With r²SCAN+rVV10, we obtain for the reaction MoCl5 → MoCl4* + Cl* at a full inhibitor layer of pivalic acid (bound by tBuCOOH → C5H9O2* + ½ H2; 3.9 per nm²) on bare TiN(100) (1.78 nm² cell) (remark: an unconfirmed saddle; the reference layer relaxed to a lower form) a Bader charge of the reacting Ti atom at the transition state of 1.90 e, a Bader charge of the reacting Mo atom at the transition state of 1.84 e and a Bader charge of the reacting Cl atom at the transition state of -0.74 e.

Calculations on the etch step *TiF2 + *O + HF(g) + HF(g) → *TiF2-F + *O-H + HF(g) (HF splitting its H-F bond over TiF2 and O, with a second HF as the proton's relay) on fluorinated rutile TiO2(110), with 5.2 terminal F and 5.2 bridging F per nm² (at a site where one Ti atom starts bonded to O at 1.86, O at 1.90, O at 1.90, O at 2.02, F at 1.97, F at 1.97 Å, 1.15 nm² cell) with r²SCAN+rVV10 (remark: sensitive to the slab's thickness; the surface is metastable, as it has a lower form) yield a Bader charge of the reacting Ti atom at the transition state of 2.40 e and a Bader charge of the reacting O atom at the transition state of -1.28 e.

Calculations on the reaction MoO2Cl2 → MoO2Cl* + Cl* at a full inhibitor layer of butanal (bound by butanal → C4H7O* + H*; 3.8 per nm²), less one molecule per cell, on pristine C54-TiSi2(001) (lateral cell area: 1.57 nm²) with r²SCAN+rVV10 (remark: an unconfirmed saddle; the inhibitors move aside, over an unknown barrier; the slab has a lower form) yield a Bader charge of the reacting Ti atom at the transition state of 1.49 e, a Bader charge of the reacting Si atom at the transition state of 0.03 e, a Bader charge of the reacting Mo atom at the transition state of 1.60 e and a Bader charge of the reacting Cl atom at the transition state of -0.58 e.